[linear response in PBEsol, with spin-orbit coupling] Nb2Te2S (P2_1/m): e-ph coupling parameter in the presence of spin-orbit interaction = 0.45